{"compound": "SnSi7", "space_group": "#8", "system": "neutral tin monovacancy (VSn), 32-atom cell, Si-rich", "method": "MACE-MPA-0 (machine-learned potential)", "defect formation energy [eV]": 2.71}
{"compound": "Sc2CSe", "space_group": "#160", "system": "neutral carbon monovacancy (VC), 28-atom cell, from the pure elements", "method": "MACE-MPA-0 (machine-learned potential)", "defect formation energy [eV]": -0.35}
{"compound": "Cs2HgGeCl6", "space_group": "Amm2", "system": "neutral Hg interstitial, 30-atom cell, from the pure elements", "method": "DFT (r2SCAN)", "remark": "doubtful: it includes the strain energy of another functional's geometry", "defect formation energy [eV]": 1.57}
{"compound": "VSe2", "space_group": "#164", "system": "neutral vanadium monovacancy (v_V), under +1.5% of biaxial strain in the (0001) plane, 24-atom cell, V-rich", "method": "DFT (LDA)", "remark": "doubtful: it includes the strain energy of another functional's geometry", "defect formation energy [eV]": 3.55}
{"compound": "Ti2CN", "space_group": "#123", "system": "neutral titanium monovacancy (VTi) (next to 4 C and 2 N), under +1% of biaxial strain in the (001) plane, 32-atom cell, from the pure elements", "method": "MACE-MPA-0 (machine-learned potential)", "defect formation energy [eV]": 6.43}
{"compound": "GeSiN2O", "space_group": "#1", "system": "neutral nitrogen monovacancy (VN) (next to 2 Ge and 1 Si), 30-atom cell, from the pure elements", "method": "DFT (PBEsol)", "remark": "doubtful: it relaxed to a cell whose proportions differ from the given one's by over 8%", "defect formation energy [eV]": 3.78}
{"compound": "Ge7Si5", "space_group": "#8", "system": "neutral germanium monovacancy (VGe) (site 7 of 7), 36-atom cell, Ge-rich", "method": "AM05", "remark": "doubtful: it includes the strain energy of another functional's geometry", "defect formation energy [eV]": 3.55}
{"compound": "Cd2SeTe", "space_group": "P3m1", "system": "neutral Se-on-Te antisite, 36-atom cell, from the pure elements", "method": "PBE+D4", "remark": "doubtful: it includes the strain energy of another functional's geometry", "defect formation energy [eV]": -0.30}
{"compound": "AlPb2TaO6", "space_group": "Pmm2", "system": "neutral O vacancy (site 4 of 5), 40-atom cell, from the pure elements", "method": "DFT (PBEsol)", "defect formation energy [eV]": 5.67}
{"compound": "ZnGeN2", "space_group": "#166", "system": "neutral germanium monovacancy (VGe), 28-atom cell, from the pure elements", "method": "DFT (PBEsol)", "remark": "doubtful", "defect formation energy [eV]": 4.85}
{"compound": "Si2CGe", "space_group": "P3m1", "system": "neutral Si-on-C antisite, 36-atom cell, from the pure elements", "method": "DFT (PBE)", "defect formation energy [eV]": -0.71}
{"compound": "Sn2Ge7Si7", "space_group": "#5", "system": "neutral tin antisite on the silicon site (SnSi) (next to 1 Ge and 3 Si), 32-atom cell, from the pure elements", "method": "PET-OMat-S (machine-learned potential)", "defect formation energy [eV]": 0.30}
{"compound": "Al4HfZrC5", "space_group": "R3m", "system": "neutral Hf-on-Al antisite (site 2 of 4), 33-atom cell, from the pure elements", "method": "DFT (r2SCAN)", "remark": "doubtful: it includes the strain energy of another functional's geometry", "defect formation energy [eV]": -0.52}
{"compound": "trigonal LiNbO3", "system": "neutral interstitial oxygen (O_i), 40-atom cell, from the pure elements", "method": "LAK", "remark": "doubtful: it includes the strain energy of another functional's geometry", "defect formation energy [eV]": 2.05}
{"compound": "PdNiSi", "space_group": "#157", "system": "neutral nickel antisite on the palladium site (NiPd), 27-atom cell, from the pure elements", "method": "DFT (r2SCAN)", "remark": "doubtful: it includes the strain energy of another functional's geometry", "defect formation energy [eV]": 0.23}
{"compound": "beta-Li3N", "system": "neutral hydrogen interstitial (H_i), 24-atom cell, Li-rich", "method": "MACE-MPA-0 (machine-learned potential)", "defect formation energy [eV]": 0.26}